{"compound": "Ta₄Nb₅Rh(101) slab", "space_group": "P4/mmm", "system": "slab thickness = 9.6 Å", "method": "DFT-PBEsol", "surface energy γ [J/m²]": 2.83}
{"compound": "Ga₅NP₄(100) slab", "space_group": "Imm2", "system": "slab thickness = 7.4 Å", "method": "HSE06@PBE", "electron affinity (EA) [eV]": 3.71}
{"compound": "SrPdSi2Ge", "space_group": "C2", "method": "TPSS", "N(E) within ~0.4 eV of E_F [states/eV per atom]": 0.330}
{"compound": "Cs₂PbCl₂At₂", "space_group": "I4/mmm", "system": "neutral Cs vacancy (V_Cs), supercell size: 35 atoms", "method": "DFT-PBEsol", "remark": "doubtful", "total spin magnetic moment of the cell [Bohr magnetons]": 0.455, "largest on-site spin moment [Bohr magnetons]": 0.051}
{"compound": "Sc2Pd2Sn", "space_group": "R-3m", "system": "(0001) surface, 9.8 Å film", "method": "DFT-r2SCAN", "surface energy γ [J/m²]": 1.36}
{"compound": "B19 VPt(001) slab", "system": "slab thickness = 19.0 Å", "method": "MEAM (force field)", "surface energy γ [J/m²]": 2.36}
{"compound": "YRhAu₂", "space_group": "P4/mmm", "system": "neutral Rh antisite on the Au site (Rh_Au), supercell size: 32 atoms", "method": "DFT-r2SCAN", "remark": "doubtful", "N(E) within ~0.4 eV of E_F [states/eV per atom]": 0.257}
{"compound": "Rb2AgVSe4", "space_group": "Fddd", "system": "(100) surface, 5.9 Å film", "method": "DFT-r2SCAN", "ionization potential [eV]": 3.94}
{"compound": "MnB4", "space_group": "Pnnm", "system": "(010) surface, 10.7 Å film", "method": "DFT-PBEsol", "remark": "doubtful", "N(E) within ~0.2 eV of E_F [states/eV per atom]": 0.331, "spin polarization around the Fermi energy [%]": 19.39}
{"compound": "HfZrZn₄", "space_group": "F4̄3m", "system": "neutral Zn antisite on the Zr site (Zn_Zr), supercell size: 24 atoms", "method": "DFT-PBEsol", "N(E) within ~0.4 eV of E_F [states/eV per atom]": 0.743}
{"compound": "Cd₂STe(112̄0) slab", "space_group": "R3m", "system": "slab thickness = 8.7 Å", "method": "LAK", "remark": "doubtful: it includes the strain energy of another functional's geometry", "surface energy γ [J/m²]": 0.27}
{"compound": "WRh", "system": "slab model of the (110) surface, ~8 Å thick ({100} of the parent cubic lattice), outermost Rh replaced by Ni", "method": "DFT-r2SCAN", "N(E) within ~0.2 eV of E_F [states/eV per atom]": 0.665}
{"compound": "Al2AsSb", "space_group": "I-42d", "system": "Ga substituting for Al, 5% Ga", "method": "SOGGA11-X", "calculated widest gap in the density of states around E_F [eV]": 3.628, "calculated HOMO-LUMO energy gap ΔE_HL [eV]": 3.628}
{"compound": "barium calcium tungstate(010) slab", "space_group": "C2/m", "system": "slab thickness = 5.9 Å", "method": "DFT-r2SCAN", "ionization potential [eV]": 5.09}
{"compound": "Li₂MnBr₄", "space_group": "Cmmm", "system": "Cl substituting for Br (Cl_Br) (5-fold site), 1 in every 16 substituted", "method": "DFT-PBEsol", "total spin magnetic moment of the cell [Bohr magnetons]": 20, "largest on-site spin moment [Bohr magnetons]": 4.476}
{"compound": "Ba6PtAs2", "space_group": "P-1", "system": "Co substituting for Pt, 1 in 4", "method": "DFT-PBEsol", "substitutional energy [eV]": 2.97}